Simulation summary

hexagonal barium bromide
functional: r2SCAN+rVV10 shifted to the HSE06 gap
optical absorption edge at 1 μm⁻¹ (direct transitions only): 5.71 eV
theoretical E_onset − Eg: 0.78 eV
optical absorption edge at 10 μm⁻¹ (direct transitions only): 6.23 eV
direct-transition absorption coefficient α(589 nm): 0.00 per μm
ideal solar cell efficiency for a 0.5 μm thick absorber with direct absorption only: 0.0 %

tetragonal ScNbPd14 in P4/mmm, #123
functional: r²SCAN
theoretical band gap: 0.00 eV

Au14ZnSn in P4/mmm
functional: r²SCAN
gold 5d density of states at the Fermi energy per eV per gold atom: 0.094
zinc 3d density of states at the Fermi energy per eV per zinc atom: 0.004
tin 5s density of states at the Fermi energy per eV per tin atom: 0.17
tin 5p density of states at the Fermi energy per eV per tin atom: 0.44

hexagonal Hf4Ga3 in P6/mmm, #191
functional: r²SCAN
g(EF): 0.28 per eV per atom